r²SCAN+U predicts that CrNiF6 (#225) has a density of 3.38 g/cm³ and an energy above competing phases of 34 meV/atom. Experiment gives KAlH4 (Pnma) a formation enthalpy of -183.7 kJ/mol (single crystal, 298 K). GGA-PBE predicts that KAlH4 (potassium aluminum hydride) (#88) has a formation energy of -0.20 eV per atom. HSE gives AuYO2 (#166) a formation energy of -2.33 eV per atom. r²SCAN+rVV10 gives PbS (lead(II) sulfide) (#129) a magnetic moment of 0.00 μB per atom. r²SCAN+D4 predicts that GaRhI6 (F222) has a volume of 34.5 Å³ per atom. r²SCAN predicts that CaNaAsO4 (#62) has a calculated least direct gap of 4.52 eV. HSEsol gives HfIBr2 (Amm2) a calculated band gap of 0.79 eV. r²SCAN predicts that BeLi2O2 (#14) has a magnetic moment of 0.00 μB per atom.